First-principles data

Task: estimate the a learned potential, at 300 K with vibrations, on a structure that the potential relaxed and DFT didn't result for Be3(BO3)(CO3)(OH) [P1].
Answer: V(300 K) from an ML potential including phonons 8.90 Å³/atom

Task: estimate the DFT-PBEsol result for the (100) facet of Be4CrH4 [I4/mmm] (no spin).
Answer: surface energy per unit area 0.4 J/m^2